{"compound": "non-crystalline In–Ga–Zn oxide with [In]:[Ga]:[Zn] = 2:3:1", "system": "Ga atom (bonded to 4 O; 2.49 Å from the defect) at interstitial H (charge -1; as H on metal; nearest metals Ga at 1.6 Å, Zn at 1.7 Å, Ga at 2.5 Å, Ga at 3.0 Å and In at 3.0 Å)", "method": "LAK on r²SCAN geometries", "remark": "such values missed their lab check; a learned potential made the glass; usually not the lowest form at this charge; includes a lasting rearrangement of the glass; the sign means little, as η is near 1", "quadrupole coupling C_Q of ⁷¹Ga [MHz]": -20.7}
{"compound": "near-interface V_O, SiO2 on the polar faces of GaN", "system": "1.4 Å into the amorphous SiO2 from interface 2, the N face, (000-1), of GaN against SiO2, at a site bonded to 2 Si", "method": "HISS", "remark": "one site in one model; one charge is only metastable; includes a wider rearrangement of the stack; not converged with the cell's size; the same calculation in HSE06 missed its lab check", "transition level above valence band of GaN (+2/+1) [eV]": 4.09}
{"compound": "dissociative electron attachment to gas-phase AsOF yielding O⁻ and AsF", "method": "PBE0-D3(BJ)//ωB97X-D3(BJ)", "remark": "not checked against measurements", "thermochemical threshold energy at 0 K [eV]": 3.94}
{"compound": "chlorinated monoclinic HfO2(-111), with 9.2 Cl per nm²", "system": "reaction HfH3* + Cl* → Hf vacancy + HfH3Cl(g) at a top Hf atom (originally bonded to 4 O and 3 Cl), 1.31 nm² cell", "method": "RPBE//r²SCAN+rVV10", "remark": "not checked against measurements; includes the strain of a crowded layer; may include a rearrangement of the surface", "desorption energy of the etch product [eV]": 3.56}